Simulation summary

Au2ZnGeTe4 in I-4, on the lattice of Ag2ZnGeTe4 by PBEsol+D3(BJ) → calculated E_gap 0.0 eV
potassium lithium zirconium selenide K2Li2ZrSe4 in C2/m, #12 by PBEsol → B0 33 GPa
cobalt germanide Co3Ge in Pm-3m, #221 by MACE-MPA-0 (machine-learned potential) → highest zone-center phonon frequency of the computed cell 250.9 1/cm
CNNbTi in P-3m1, #164 by r2SCAN-L → volume per atom 11 Å3/atom
SrScGa2 intermetallic in Amm2, #38 by PBEsol → volume per atom 24 Å3/atom
sodium cesium tantalum sulfide NaCsTa2S4 in P-3m1, #164 by WC (remark: doubtful: it includes the strain energy of another functional's geometry) → formation energy from the elements -1.2 eV/atom
Pd2AlSn3 intermetallic in Pn-3m, #224 by PBEsol (remark: doubtful) → density of states within about 0.4 eV of the Fermi energy 0.388 states/eV per atom, mixing enthalpy with respect to Fm-3m PdAl2 and Fm-3m PdSn2 27.99 meV atom⁻¹
HfSiO4 in I41/amd, at 10 GPa by r2SCAN → volumetric change -3.705 %
Mg2OS in Cm by r2SCAN → D_calc 2.495 g cm⁻³, average nearest-neighbor distance 2.093 angstrom, lattice constant a 11.97 angstrom, cell length b 3.626 angstrom, cell length c 6.124 angstrom, cell angle beta (conventional cell) 104.6 deg
HfW intermetallic in Fd-3m, #227 by r2SCAN+SOC → volume per atom 18 Å3/atom
HfZrMoRh in P4mm by HSE06 (remark: doubtful: differences from other cells or methods may come from unequal k-meshes, smearings or other settings) → softest optical mode frequency at q = 0 (negative if unstable) 88.33 1/cm
titanium vanadium chromium nitride Ti3V2CrN6 in C2/m, #12 by SevenNet-0 (machine-learned potential) → formation energy from the elements -1.3 eV/atom
lanthanum calcium silicide LaCaSi4 in P6/mmm, #191 by HSE06 → density of states within about 0.2 eV of the Fermi energy 0.450 states/eV per atom
indium gold antimonide InAu2Sb in Pm, #6, under uniaxial strain of +1.5% in the [010] direction, other dimensions fixed by rev-vdW-DF2 → calculated E_gap 0.0 eV
Be2F3H in C2, #5 by PBEsol → average high-frequency dielectric constant 1.892, zero-frequency electronic refractive index (directional average) 1.375
LaYMo2N6 in Pm, -1.2% uniaxial strain along [001] by PBEsol (remark: doubtful) → static k value 26
BiOS2Y in Ima2, #46 by rev-vdW-DF2 (remark: doubtful: it includes the strain energy of another functional's geometry) → formation energy from the elements -1.8 eV/atom
AsCdP in C2, #5 by HSE06 (remark: doubtful) → hole conductivity effective mass (directional harmonic mean) 0.662 m₀
Sr2Au3Ge in R-3m by r2SCAN-L → density of states within about 0.2 eV of the Fermi energy 0.412 states/eV per atom
Br4I2K2Te in I4/mmm, #139 by PBEsol → hole conductivity effective mass (directional harmonic mean) 0.971 m₀, highest zone-center phonon frequency of the computed cell 193.4 1/cm
CaZnGa2Al intermetallic in F222, #22 by PET-MAD-S 1.6 (machine-learned potential) → volume per atom 19 Å3/atom
BrCaO in C2/m, #12 by rVV10 → volume per atom 22 Å3/atom
TiW2Al2 intermetallic in P4/mbm, #127 by r2SCAN → D_calc 10.13 g cm⁻³, average nearest-neighbor distance 2.521 angstrom, lattice constant a 6.724 angstrom, cell length c 3.404 angstrom, average W-site bond length (6 nearest neighbors) 2.622 angstrom
ordered Si1.5Sn0.5C in Cm, #8 by r2SCAN → calculated E_gap 0.0 eV